Relaxed structures from a DFT study of Ge on Al's site at the threading edge (a-type) dislocation in AlN (P63mc)

They can include metastable forms and reference structures, such as a clean host or a free molecule. Learned potentials proposed many of the starting structures, and made any amorphous part.

The defect in the dipole's cell (Al339GeN340, charge -1), relaxed in r2SCAN:
680
Lattice="26.4386 0 -0.0002 1.6211 26.9622 -0.0001 0 0 9.9566" pbc="T T T"
Ge 20.082 21.722 0.043
N 9.006 9.053 1.823
N 22.251 16.182 1.821
N 23.653 18.915 1.827
N 22.151 0.125 1.898
N 18.883 0.188 1.903
N 25.452 0.222 1.897
N 2.342 0.399 1.896
N 15.546 0.398 1.899
N 5.662 0.58 1.898
N 12.232 0.588 1.9
N 8.95 0.669 1.9
N 20.546 2.81 1.895
N 23.775 2.805 1.895
N 0.607 2.904 1.896
N 17.299 2.908 1.899
N 3.924 3.076 1.898
N 13.989 3.099 1.9
N 7.284 3.292 1.901
N 10.634 3.312 1.902
N 18.996 5.52 1.894
N 22.172 5.465 1.891
N 25.355 5.493 1.892
N 2.141 5.612 1.897
N 15.79 5.653 1.9
N 5.434 5.828 1.905
N 12.501 5.881 1.908
N 8.989 6.243 1.933
N 20.663 8.185 1.883
N 23.725 8.161 1.882
N 26.782 8.237 1.883
N 17.627 8.301 1.884
N 3.35 8.42 1.881
N 14.648 8.494 1.882
N 6.236 8.709 1.859
N 11.783 8.774 1.857
N 22.21 10.869 1.872
N 25.2 10.898 1.872
N 19.235 10.973 1.875
N 1.712 11.071 1.876
N 16.306 11.181 1.879
N 4.616 11.329 1.873
N 13.402 11.401 1.872
N 7.506 11.598 1.859
N 10.501 11.622 1.859
N 20.751 13.62 1.861
N 23.706 13.55 1.857
N 26.631 13.718 1.868
N 17.857 13.881 1.876
N 3.091 13.98 1.875
N 14.934 14.069 1.875
N 6.013 14.208 1.871
N 12.001 14.246 1.871
N 9.005 14.297 1.87
N 25.138 16.334 1.85
N 1.57 16.636 1.872
N 19.413 16.585 1.874
N 16.466 16.75 1.873
N 4.503 16.848 1.875
N 13.512 16.901 1.876
N 7.494 16.963 1.876
N 10.512 16.979 1.877
N 21.102 19.257 1.872
N 26.408 19.278 1.861
N 18.083 19.416 1.866
N 2.907 19.482 1.875
N 5.926 19.61 1.88
N 12.049 19.646 1.882
N 15.088 19.554 1.88
N 8.986 19.666 1.882
N 24.082 21.745 1.899
N 19.894 22.026 1.884
N 27.4 22.015 1.891
N 4.183 22.191 1.888
N 16.804 22.161 1.894
N 7.368 22.298 1.888
N 10.528 22.329 1.889
N 13.672 22.281 1.89
N 22.113 24.386 1.906
N 25.489 24.486 1.899
N 2.398 24.693 1.894
N 18.698 24.683 1.898
N 5.69 24.864 1.893
N 15.407 24.855 1.897
N 8.94 24.964 1.894
N 12.166 24.962 1.895
Al 22.25 17.904 2.424
Al 19.543 18.433 2.445
Al 22.706 20.429 2.432
Al 18.356 21.197 2.444
Al 20.312 23.697 2.44
Al 22.154 1.935 2.473
Al 18.908 1.996 2.475
Al 25.426 2.021 2.474
Al 2.297 2.188 2.476
Al 15.606 2.187 2.477
Al 5.633 2.378 2.477
Al 12.28 2.389 2.477
Al 8.961 2.48 2.477
Al 20.572 4.609 2.477
Al 23.766 4.603 2.476
Al 0.551 4.696 2.478
Al 17.366 4.706 2.478
Al 3.824 4.861 2.482
Al 14.104 4.888 2.482
Al 7.173 5.074 2.506
Al 10.739 5.105 2.498
Al 19.108 7.318 2.48
Al 22.187 7.261 2.478
Al 25.277 7.289 2.479
Al 1.912 7.402 2.483
Al 16.063 7.448 2.483
Al 4.921 7.594 2.486
Al 13.084 7.645 2.486
Al 7.766 7.902 2.49
Al 10.277 7.948 2.497
Al 20.694 9.978 2.477
Al 23.712 9.951 2.476
Al 26.723 10.03 2.478
Al 17.71 10.102 2.479
Al 3.246 10.217 2.479
Al 14.777 10.299 2.478
Al 6.15 10.488 2.475
Al 11.879 10.546 2.476
Al 9.011 10.751 2.474
Al 22.211 12.65 2.469
Al 25.207 12.678 2.472
Al 19.24 12.766 2.473
Al 1.712 12.865 2.475
Al 16.337 12.99 2.474
Al 4.618 13.12 2.476
Al 13.418 13.19 2.476
Al 7.529 13.349 2.479
Al 10.494 13.372 2.479
Al 23.723 15.31 2.461
Al 20.736 15.396 2.463
Al 26.647 15.501 2.47
Al 17.886 15.698 2.467
Al 3.096 15.775 2.474
Al 14.951 15.866 2.474
Al 6.026 15.983 2.478
Al 11.997 16.021 2.478
Al 9.008 16.067 2.479
Al 25.113 18.1 2.456
Al 1.496 18.433 2.471
Al 16.556 18.547 2.469
Al 4.448 18.633 2.475
Al 7.469 18.744 2.477
Al 13.55 18.687 2.475
Al 10.515 18.761 2.477
Al 25.858 21.009 2.451
Al 2.629 21.252 2.465
Al 15.215 21.341 2.47
Al 5.805 21.391 2.471
Al 12.092 21.433 2.474
Al 8.958 21.451 2.474
Al 23.836 23.549 2.459
Al 27.218 23.792 2.466
Al 17.013 23.937 2.465
Al 4.084 23.973 2.47
Al 7.336 24.086 2.472
Al 10.552 24.119 2.474
Al 13.764 24.068 2.472
Al 22.127 26.223 2.468
Al 25.439 26.292 2.469
Al 2.335 26.479 2.472
Al 18.788 26.452 2.468
Al 15.474 26.644 2.474
Al 5.656 26.654 2.473
Al 8.942 26.761 2.474
Al 12.197 26.759 2.474
N 7.732 7.821 4.344
N 10.306 7.848 4.346
N 9.014 10.721 4.331
N 23.735 15.279 4.336
N 20.716 15.354 4.342
N 22.24 17.843 4.292
N 25.111 18.078 4.322
N 18.905 2.022 4.388
N 22.157 1.958 4.386
N 25.43 2.048 4.385
N 2.3 2.219 4.386
N 15.604 2.216 4.389
N 5.639 2.408 4.391
N 12.275 2.417 4.393
N 8.962 2.504 4.392
N 20.573 4.622 4.382
N 23.768 4.618 4.381
N 0.55 4.715 4.382
N 17.369 4.721 4.384
N 3.822 4.884 4.387
N 14.108 4.908 4.389
N 7.197 5.113 4.394
N 10.729 5.133 4.396
N 19.113 7.313 4.373
N 22.188 7.26 4.372
N 25.274 7.288 4.372
N 1.901 7.396 4.37
N 16.078 7.436 4.372
N 4.892 7.572 4.364
N 13.117 7.617 4.366
N 23.715 9.94 4.364
N 20.691 9.964 4.365
N 26.731 10.016 4.365
N 17.702 10.081 4.367
N 3.254 10.197 4.366
N 14.772 10.275 4.368
N 6.156 10.461 4.357
N 11.875 10.514 4.356
N 22.209 12.629 4.355
N 19.222 12.736 4.359
N 25.221 12.657 4.356
N 1.73 12.843 4.363
N 16.321 12.962 4.366
N 4.635 13.097 4.363
N 13.404 13.166 4.364
N 7.54 13.329 4.354
N 10.488 13.351 4.354
N 26.663 15.481 4.353
N 17.868 15.664 4.36
N 3.112 15.753 4.364
N 14.937 15.843 4.365
N 6.037 15.967 4.363
N 11.987 16.005 4.364
N 9.008 16.055 4.363
N 1.494 18.412 4.361
N 19.516 18.377 4.351
N 16.549 18.53 4.366
N 4.449 18.623 4.368
N 7.469 18.739 4.37
N 13.545 18.677 4.37
N 10.512 18.756 4.37
N 22.679 20.513 4.364
N 25.845 21.019 4.379
N 18.35 21.183 4.356
N 2.622 21.258 4.379
N 15.219 21.341 4.376
N 5.802 21.399 4.378
N 12.092 21.436 4.378
N 8.956 21.457 4.378
N 23.833 23.585 4.389
N 20.339 23.755 4.368
N 27.216 23.819 4.383
N 4.084 23.996 4.382
N 17.013 23.961 4.387
N 7.338 24.105 4.382
N 10.553 24.134 4.382
N 13.764 24.084 4.384
N 22.126 26.256 4.392
N 25.443 26.324 4.387
N 2.339 26.512 4.384
N 18.788 26.49 4.387
N 5.661 26.683 4.386
N 15.471 26.672 4.389
N 8.945 26.785 4.386
N 12.196 26.781 4.387
Al 5.424 5.837 4.943
Al 12.519 5.887 4.94
Al 9 6.3 4.864
Al 9.009 8.995 4.944
Al 19.407 16.554 4.949
Al 23.592 18.893 4.918
Al 24.051 21.748 4.94
Al 22.15 0.146 4.961
Al 18.879 0.211 4.962
Al 25.452 0.248 4.961
Al 2.342 0.427 4.963
Al 15.549 0.419 4.967
Al 5.665 0.603 4.962
Al 12.236 0.606 4.963
Al 8.953 0.685 4.962
Al 20.545 2.825 4.963
Al 23.775 2.823 4.962
Al 0.607 2.928 4.962
Al 17.298 2.927 4.962
Al 3.923 3.102 4.96
Al 13.993 3.12 4.962
Al 7.286 3.319 4.955
Al 10.637 3.332 4.955
Al 19.001 5.527 4.962
Al 22.172 5.474 4.963
Al 25.352 5.505 4.961
Al 2.132 5.624 4.958
Al 15.802 5.66 4.958
Al 20.664 8.182 4.965
Al 23.724 8.16 4.965
Al 26.779 8.234 4.965
Al 17.631 8.293 4.965
Al 3.344 8.409 4.966
Al 14.657 8.477 4.966
Al 6.24 8.678 4.957
Al 11.78 8.736 4.958
Al 22.208 10.861 4.964
Al 25.205 10.889 4.965
Al 19.227 10.96 4.965
Al 1.721 11.058 4.965
Al 16.299 11.162 4.964
Al 4.629 11.309 4.964
Al 13.393 11.379 4.965
Al 7.521 11.57 4.963
Al 10.494 11.594 4.963
Al 23.71 13.538 4.962
Al 20.739 13.603 4.961
Al 26.641 13.706 4.962
Al 17.847 13.861 4.959
Al 3.106 13.961 4.963
Al 14.924 14.05 4.964
Al 6.028 14.188 4.965
Al 11.992 14.228 4.966
Al 9.008 14.282 4.965
Al 22.244 16.166 4.952
Al 25.132 16.325 4.955
Al 1.574 16.617 4.961
Al 16.467 16.734 4.963
Al 4.509 16.832 4.967
Al 13.509 16.888 4.967
Al 7.497 16.953 4.967
Al 10.511 16.97 4.967
Al 21.115 19.136 4.981
Al 26.367 19.254 4.964
Al 18.109 19.396 4.969
Al 2.886 19.469 4.968
Al 15.1 19.544 4.968
Al 5.919 19.606 4.968
Al 12.054 19.642 4.968
Al 8.985 19.664 4.968
Al 27.379 22.024 4.956
Al 19.825 22.102 5.035
Al 4.174 22.202 4.964
Al 16.827 22.163 4.968
Al 7.366 22.308 4.966
Al 10.533 22.335 4.966
Al 13.687 22.283 4.968
Al 22.11 24.415 4.962
Al 25.481 24.509 4.959
Al 2.392 24.716 4.962
Al 18.704 24.707 4.977
Al 5.689 24.884 4.964
Al 15.416 24.869 4.967
Al 8.943 24.979 4.964
Al 12.172 24.974 4.965
N 6.236 8.709 6.837
N 11.783 8.773 6.835
N 9.006 9.053 6.801
N 22.21 10.869 6.85
N 7.506 11.598 6.838
N 10.501 11.622 6.837
N 20.751 13.62 6.839
N 23.706 13.551 6.836
N 26.63 13.719 6.846
N 6.013 14.208 6.85
N 12.001 14.246 6.85
N 9.005 14.297 6.848
N 22.25 16.186 6.809
N 25.137 16.335 6.827
N 19.407 16.576 6.845
N 23.649 18.904 6.768
N 26.406 19.279 6.844
N 18.083 19.408 6.844
N 19.924 21.991 6.805
N 22.15 0.123 6.878
N 18.883 0.185 6.88
N 25.452 0.223 6.875
N 2.342 0.399 6.874
N 15.55 0.392 6.88
N 5.662 0.58 6.876
N 12.233 0.587 6.878
N 8.95 0.668 6.878
N 20.545 2.809 6.874
N 23.774 2.804 6.874
N 0.607 2.904 6.874
N 17.299 2.907 6.877
N 3.924 3.076 6.876
N 13.99 3.097 6.879
N 7.284 3.292 6.879
N 10.635 3.311 6.881
N 18.996 5.519 6.872
N 22.171 5.465 6.87
N 25.355 5.493 6.871
N 2.141 5.612 6.876
N 15.79 5.653 6.878
N 5.434 5.828 6.883
N 12.501 5.881 6.887
N 8.989 6.243 6.911
N 20.663 8.185 6.861
N 23.725 8.161 6.86
N 26.781 8.237 6.861
N 17.627 8.301 6.863
N 3.35 8.42 6.859
N 14.648 8.494 6.86
N 25.199 10.898 6.851
N 19.235 10.973 6.853
N 1.712 11.072 6.854
N 16.306 11.181 6.857
N 4.616 11.33 6.851
N 13.402 11.401 6.85
N 17.856 13.879 6.854
N 3.091 13.98 6.853
N 14.933 14.069 6.853
N 1.57 16.636 6.85
N 16.465 16.748 6.851
N 4.503 16.848 6.853
N 13.512 16.901 6.855
N 7.494 16.963 6.854
N 10.511 16.98 6.855
N 21.083 19.231 6.851
N 2.906 19.482 6.853
N 5.926 19.61 6.858
N 12.049 19.646 6.86
N 15.088 19.554 6.857
N 8.986 19.666 6.86
N 24.101 21.753 6.852
N 27.405 22.017 6.859
N 4.185 22.191 6.864
N 16.816 22.155 6.856
N 7.369 22.298 6.866
N 10.53 22.329 6.866
N 13.677 22.279 6.865
N 22.115 24.378 6.886
N 25.491 24.487 6.876
N 2.399 24.694 6.871
N 18.709 24.667 6.884
N 5.691 24.864 6.871
N 15.41 24.852 6.873
N 8.94 24.964 6.872
N 12.167 24.961 6.873
Al 22.211 12.651 7.449
Al 23.723 15.312 7.443
Al 20.733 15.396 7.445
Al 26.646 15.502 7.448
Al 17.882 15.694 7.45
Al 22.251 17.908 7.432
Al 25.106 18.102 7.437
Al 22.795 20.434 7.434
Al 25.876 21.016 7.432
Al 18.371 21.188 7.44
Al 2.632 21.253 7.442
Al 5.806 21.392 7.449
Al 23.845 23.547 7.442
Al 27.221 23.792 7.444
Al 17.012 23.928 7.449
Al 4.085 23.973 7.447
Al 22.124 26.216 7.449
Al 25.44 26.292 7.448
Al 2.336 26.48 7.45
Al 22.153 1.933 7.453
Al 18.908 1.992 7.454
Al 25.426 2.021 7.453
Al 2.297 2.188 7.454
Al 15.609 2.183 7.457
Al 5.633 2.378 7.455
Al 12.281 2.388 7.456
Al 8.961 2.479 7.455
Al 20.571 4.608 7.456
Al 23.766 4.603 7.455
Al 0.551 4.696 7.457
Al 17.367 4.705 7.457
Al 3.824 4.861 7.46
Al 14.105 4.887 7.46
Al 7.174 5.075 7.484
Al 10.74 5.105 7.476
Al 19.108 7.317 7.459
Al 22.187 7.261 7.457
Al 25.277 7.288 7.458
Al 1.912 7.402 7.462
Al 16.063 7.448 7.462
Al 4.921 7.594 7.464
Al 13.084 7.644 7.464
Al 7.765 7.902 7.468
Al 10.277 7.947 7.475
Al 20.694 9.978 7.455
Al 23.712 9.951 7.455
Al 26.723 10.03 7.457
Al 17.71 10.102 7.457
Al 3.246 10.217 7.457
Al 14.777 10.299 7.456
Al 6.15 10.488 7.453
Al 11.878 10.546 7.454
Al 9.011 10.751 7.453
Al 25.206 12.679 7.451
Al 19.239 12.765 7.452
Al 1.711 12.865 7.453
Al 16.336 12.989 7.453
Al 4.618 13.12 7.454
Al 13.417 13.19 7.454
Al 7.529 13.349 7.457
Al 10.494 13.372 7.457
Al 3.096 15.775 7.453
Al 14.95 15.865 7.453
Al 6.026 15.983 7.457
Al 11.996 16.021 7.457
Al 9.008 16.067 7.457
Al 1.496 18.432 7.451
Al 19.525 18.413 7.456
Al 16.552 18.545 7.45
Al 4.448 18.633 7.454
Al 7.47 18.744 7.455
Al 13.55 18.688 7.454
Al 10.515 18.761 7.455
Al 15.222 21.341 7.451
Al 12.094 21.433 7.452
Al 8.958 21.451 7.452
Al 20.334 23.645 7.457
Al 7.337 24.086 7.45
Al 10.553 24.118 7.452
Al 13.764 24.066 7.451
Al 18.794 26.438 7.461
Al 15.475 26.64 7.453
Al 5.656 26.654 7.451
Al 8.942 26.761 7.452
Al 12.198 26.758 7.452
N 25.274 7.288 9.35
N 1.901 7.397 9.349
N 16.078 7.435 9.35
N 4.892 7.572 9.343
N 13.117 7.615 9.344
N 7.732 7.821 9.323
N 10.305 7.848 9.324
N 23.714 9.941 9.343
N 20.691 9.964 9.343
N 26.729 10.017 9.344
N 17.703 10.081 9.345
N 3.254 10.197 9.344
N 14.772 10.274 9.346
N 6.156 10.461 9.335
N 11.875 10.513 9.334
N 9.014 10.721 9.31
N 22.208 12.632 9.333
N 19.223 12.737 9.338
N 25.217 12.662 9.335
N 1.73 12.842 9.341
N 16.321 12.961 9.345
N 4.635 13.097 9.342
N 13.403 13.164 9.342
N 7.54 13.328 9.332
N 10.487 13.35 9.332
N 23.723 15.294 9.316
N 20.711 15.36 9.321
N 26.663 15.477 9.331
N 17.867 15.662 9.342
N 3.111 15.753 9.342
N 14.933 15.84 9.344
N 6.037 15.966 9.341
N 11.986 16.004 9.342
N 9.008 16.054 9.341
N 22.195 17.898 9.289
N 25.113 18.07 9.305
N 1.498 18.411 9.339
N 19.491 18.368 9.339
N 16.526 18.521 9.344
N 4.451 18.622 9.346
N 7.469 18.739 9.348
N 13.537 18.677 9.348
N 10.509 18.755 9.348
N 22.902 20.489 9.306
N 18.244 21.185 9.338
N 18.904 2.012 9.367
N 22.155 1.954 9.365
N 25.43 2.049 9.363
N 2.301 2.22 9.364
N 15.608 2.206 9.368
N 5.639 2.408 9.369
N 12.276 2.416 9.371
N 8.962 2.504 9.37
N 20.573 4.619 9.36
N 23.767 4.617 9.359
N 0.55 4.715 9.36
N 17.369 4.718 9.363
N 3.822 4.885 9.365
N 14.11 4.905 9.367
N 7.197 5.113 9.372
N 10.73 5.133 9.374
N 19.113 7.312 9.351
N 22.188 7.26 9.35
N 25.905 21.032 9.359
N 2.637 21.26 9.357
N 15.194 21.345 9.356
N 5.806 21.399 9.356
N 12.084 21.437 9.355
N 8.955 21.458 9.355
N 23.857 23.578 9.372
N 20.349 23.67 9.38
N 27.227 23.824 9.362
N 4.088 23.998 9.361
N 16.998 23.96 9.365
N 7.338 24.106 9.36
N 10.551 24.135 9.361
N 13.758 24.086 9.363
N 22.123 26.237 9.371
N 25.445 26.325 9.365
N 2.341 26.515 9.363
N 18.796 26.452 9.372
N 5.661 26.685 9.364
N 15.469 26.672 9.367
N 8.944 26.785 9.365
N 12.195 26.783 9.366
Al 9 6.3 9.842
Al 22.148 0.138 9.937
Al 18.876 0.195 9.941
Al 25.453 0.249 9.939
Al 2.343 0.428 9.941
Al 15.556 0.402 9.943
Al 5.665 0.604 9.94
Al 12.236 0.606 9.941
Al 8.953 0.686 9.94
Al 20.543 2.821 9.941
Al 23.774 2.821 9.94
Al 0.607 2.928 9.94
Al 17.299 2.922 9.941
Al 3.924 3.103 9.939
Al 13.995 3.115 9.939
Al 7.286 3.32 9.933
Al 10.637 3.332 9.933
Al 19.001 5.526 9.94
Al 22.171 5.473 9.941
Al 25.352 5.505 9.939
Al 2.132 5.625 9.936
Al 15.803 5.659 9.936
Al 5.424 5.837 9.921
Al 12.521 5.885 9.919
Al 20.664 8.182 9.943
Al 23.724 8.161 9.943
Al 26.778 8.235 9.943
Al 17.631 8.292 9.943
Al 3.344 8.409 9.944
Al 14.657 8.477 9.944
Al 6.24 8.678 9.936
Al 11.781 8.735 9.936
Al 9.009 8.994 9.923
Al 22.208 10.863 9.942
Al 25.203 10.892 9.943
Al 19.228 10.961 9.943
Al 1.721 11.057 9.944
Al 16.3 11.162 9.942
Al 4.629 11.309 9.942
Al 13.393 11.378 9.943
Al 7.521 11.57 9.941
Al 10.494 11.594 9.942
Al 23.705 13.548 9.939
Al 20.74 13.61 9.939
Al 26.641 13.705 9.941
Al 17.847 13.862 9.937
Al 3.106 13.96 9.942
Al 14.924 14.049 9.943
Al 6.027 14.188 9.944
Al 11.992 14.228 9.944
Al 9.008 14.282 9.943
Al 22.229 16.203 9.92
Al 25.134 16.323 9.934
Al 1.574 16.617 9.939
Al 19.407 16.571 9.929
Al 16.464 16.731 9.941
Al 4.509 16.832 9.945
Al 13.508 16.888 9.945
Al 7.497 16.953 9.946
Al 10.51 16.97 9.946
Al 23.593 18.885 9.92
Al 26.371 19.257 9.936
Al 18.084 19.396 9.935
Al 21.078 19.351 9.897
Al 2.89 19.47 9.946
Al 15.09 19.548 9.945
Al 5.92 19.606 9.947
Al 12.049 19.642 9.946
Al 8.984 19.664 9.946
Al 24.124 21.737 9.927
Al 27.406 22.029 9.941
Al 4.181 22.203 9.943
Al 7.367 22.308 9.944
Al 10.53 22.336 9.945
Al 13.675 22.285 9.946
Al 22.114 24.385 9.939
Al 25.489 24.511 9.937
Al 2.396 24.72 9.941
Al 5.691 24.886 9.942
Al 15.414 24.87 9.944
Al 8.942 24.98 9.943
Al 12.17 24.976 9.943
Al 16.806 22.17 9.954
Al 18.722 24.63 9.951
